Simulation summary

[LDA] TaCu (space group Pnma) (remark: doubtful: it includes the strain energy of another functional's geometry): E_f = 0.22 eV atom⁻¹
[PET-OMAD-S (machine-learned potential)] Ti2NbAl5 (space group I4/mmm): E_f = -0.39 eV atom⁻¹
[GGA-PBEsol] TaRbSICl3 (space group P1): E_f = -1.37 eV atom⁻¹
[LDA] scandium gold copper boride Sc2Au4Cu2B (space group I4/mmm) (remark: doubtful: it includes the strain energy of another functional's geometry): E_f = -0.26 eV atom⁻¹
[optB88-vdW] cesium vanadium nitride CsVN2 (space group Fd-3m): E_f = -1.27 eV atom⁻¹
[r²SCAN] Sn4GeSe5 (space group I4): E_f = -0.35 eV atom⁻¹
[LAK] TaVCN (space group P31m): E_f = -0.66 eV atom⁻¹
[rev-vdW-DF2] silver iron iodide AgFeI4 (space group I-4) (remark: not the ground state; doubtful: it includes the strain energy of another functional's geometry): E_f = -0.44 eV atom⁻¹
[SevenNet-0 (machine-learned potential)] Fe3Cu4Ga intermetallic (space group P4/mmm): E_f = 0.03 eV atom⁻¹
[r²SCAN] GaGe2Sb (space group I-42d): E_f = -0.01 eV atom⁻¹
[HSE] GaAlNSb (space group Cc): E_f = -0.32 eV atom⁻¹
[GGA-PBEsol] Al2B3N4P (space group Imm2): E_f = -0.83 eV atom⁻¹
[r²SCAN] Nb5Si (space group Cmmm): E_f = -0.22 eV atom⁻¹
[HSE] cesium sodium phosphide CsNa2P (space group R-3m): E_f = -0.29 eV atom⁻¹
[revTPSS] TiPdPtAu intermetallic (space group I-4m2) (remark: doubtful: it includes the strain energy of another functional's geometry): E_f = -0.65 eV atom⁻¹
[SCAN] rubidium silver iridium chloride Rb2AgIrCl6 (space group P-3m1) (remark: doubtful: it includes the strain energy of another functional's geometry): E_f = -1.31 eV atom⁻¹
[HSE] ilmenite-type SnCaO3: E_f = -2.30 eV atom⁻¹
[HSE] potassium silver selenide KAgSe (space group P6_3/mmc): E_f = -0.81 eV atom⁻¹
[GGA-PBEsol] TiRu4 (space group I4/m): E_f = -0.11 eV atom⁻¹
[r²SCAN+D3(BJ)] Sr4O2IBr3 (space group Cm) (remark: doubtful: it includes the strain energy of another functional's geometry): E_f = -2.76 eV atom⁻¹
[MACE-MPA-0 (machine-learned potential)] MnIrRhSn intermetallic (space group Pmmm) (remark: not the ground state): E_f = -0.28 eV atom⁻¹
[r²SCAN+rVV10+SOC] MgSnF6 (space group Fm-3m): E_f = -3.18 eV atom⁻¹
[PET-MAD-S 1.6 (machine-learned potential)] BaMgSeS (space group Pmm2): E_f = -1.99 eV atom⁻¹
[HSE] V2CGa (space group R-3m): E_f = -0.56 eV atom⁻¹
[mBEEF] lithium magnesium tin selenide Li2MgSnSe4 (space group P2/m): E_f = -0.95 eV atom⁻¹
[r²SCAN] InLaPt4 (space group F-43m): E_f = -0.90 eV atom⁻¹
[LDA] HfRu2Ge (space group P4/mmm): E_f = -0.65 eV atom⁻¹
[LDA] InHfZn intermetallic (space group I4mm): E_f = -0.13 eV atom⁻¹
[MACE-MPA-0+D3(BJ) (machine-learned potential)] cesium sodium iridium oxide Cs2NaIrO6 (space group Fm-3m): E_f = -1.23 eV atom⁻¹
[PET-OMat-S (machine-learned potential)] lanthanum magnesium zinc nitride La2MgZnN (space group P4/mmm): E_f = -0.62 eV atom⁻¹
[GGA-PBEsol] magnesium zinc selenide Mg2Zn5Se7 (space group R3m): E_f = -0.81 eV atom⁻¹
[r²SCAN+D3(BJ)-ATM] hafnium zirconium tin selenide Hf2ZrSnSe8 (space group P3m1): E_f = -1.28 eV atom⁻¹